Simulation summary

At the GGA-PBEsol level, P42/nmc ZrO2 with 12.5 cation% Ge layered plane by plane into adjacent cation planes normal to the polar phase's c-axis (fully relaxed Zr28Ge4O64 supercell) (remark: the same calculation in r2SCAN+rVV10 missed its lab check) shows an energy relative to the antipolar Pbca phase of -106.5 meV per formula unit.